Ca2Cu2AsSb in P-6m2 / DFT (PBEsol) (remark: without LO-TO splitting) / highest zone-center phonon frequency 243 cm⁻¹
Ca2Pt5P2 in P4/mmm, tetragonal, Hf atom occupying a Ca lattice site (Hf_Ca) (16-fold site), 1-in-8 replacement / r2SCAN+SOC / density of states within about 0.4 eV of the Fermi level 0.287 states/eV per atom
Pd5Se8 in I-4m2, tetragonal, neutral Pd-on-Se antisite defect (Pd_Se) (3-fold site), 26-atom simulation cell, Pd-rich chemical potentials / DFT-LDA (remark: doubtful: it includes the strain energy of another functional's geometry) / formation energy 0.94 eV
Nb4TaIr11 in Amm2, close pair / r2SCAN+SOC (remark: doubtful: it includes the strain energy of another functional's geometry) / interaction energy of the pair (negative for attraction) 0.331 eV
Hf3Pd2Al7 in C2/m, monoclinic, neutral Pd-on-Hf antisite defect (Pd_Hf) (20-fold site), supercell size: 36 atoms / DFT (PBEsol) (remark: doubtful: it relaxed to a cell whose proportions differ from the given one's by over 8%) / density of states within about 0.4 eV of the Fermi level 0.392 states/eV per atom
Mg5PbNb2Ir8 in Cmmm, middle pair / r2SCAN meta-GGA (remark: doubtful) / interaction energy of the pair (negative for attraction) 0.611 eV
Y3Al4Ge2 in P31m, trigonal, As atom occupying a Ge lattice site (As_Ge), 1-in-6 replacement / DFT (PBEsol) / substitution energy -0.37 eV
Sc3Ag3Te4Se2 in C2/m / PBE0 (remark: doubtful: it includes the strain energy of another functional's geometry) / energy of mixing from ScAgTe2 and ScAgSe2 in the P-3m1 structure 5.562 meV/atom
Mg5PdZn2 in Fmmm, Co substituting for Pd, 1 in 8 / r2SCAN meta-GGA (remark: doubtful) / net spin moment of the cell 1.919 μB / largest spin moment on one atom 1.944 μB
LaZn2As2 in P-3m1 / DFT (PBEsol) / bulk modulus 76 GPa
Na3AuO2 in P42/mnm, tetragonal / r2SCAN+D3(BJ)-ATM / formation energy -1.22 eV per atom
PuRh2Si2 in I4/mmm, tetragonal / DFT-LDA (remark: not the ground state) / density of states within about 0.4 eV of the Fermi level 1.624 states/eV per atom / spin polarisation near the Fermi level 71.37 % / largest spin moment on one atom 4.824 μB
(11-20)-oriented NiAuSn6 surface in R-3, rhombohedral, d_slab = 12.7 Å / DFT (PBEsol) / calculated band gap 0.00 eV
Ge4Bi3InTe10 in Pm, monoclinic, neutral missing Ge atom (V_Ge) (site 2 of 4), 36-site supercell, all Δμ = 0 relative to the elemental phases / HSE06 hybrid DFT (remark: doubtful: it includes the strain energy of another functional's geometry) / formation energy 0.89 eV
(11-20)-oriented Cd2Zn3STe4 surface in R3m, rhombohedral, d_slab = 4.3 Å / r2SCAN+rVV10 / electron affinity 3.07 eV
Rb3KAu2Sb2 in Pm, monoclinic, Na atom occupying a Rb lattice site (Na_Rb) (site 1 of 3), 1-in-12 replacement / HSE06 hybrid DFT / substitution energy 0.32 eV
HfZr3Se6Te2 in P3m1, neutral Te interstitial, 36-atom cell / optB88-vdW / density of states within about 0.4 eV of the Fermi level 0.291 states/eV per atom
Sc8Ge3BiTe4 in R-3m, rhombohedral, Al atom occupying a Ge lattice site (Al_Ge), 1-in-6 replacement / DFT-LDA (remark: doubtful: it includes the strain energy of another functional's geometry) / substitution energy 1.98 eV
MnFeB8 in P2/m, monoclinic / SevenNet-0 (machine-learned potential) / volume 7.2 Å³ per atom
YNi4Sb2 in P42/mnm, tetragonal, neutral missing Sb atom (V_Sb), supercell size: 28 atoms / r2SCAN+SOC / density of states within about 0.4 eV of the Fermi level 0.790 states/eV per atom
Y3RhPd2In2Sn in Cm, monoclinic, neutral missing Y atom (V_Y) (site 2 of 2), supercell size: 27 atoms / DFT-LDA / density of states within about 0.4 eV of the Fermi level 0.661 states/eV per atom
(001)-oriented RbSrCl3 surface in Pnma, orthorhombic, d_slab = 11.4 Å / r2SCAN meta-GGA / calculated smallest direct gap 5.335 eV
Hf2Pd3In in P-3m1, trigonal, Cd atom occupying an In lattice site (Cd_In), 1-in-6 replacement / DFT (PBEsol) / substitution energy 0.32 eV
SrBaCdPbTe4 in P-1, triclinic / DFT-LDA (remark: doubtful: it includes the strain energy of another functional's geometry) / formation energy -0.92 eV per atom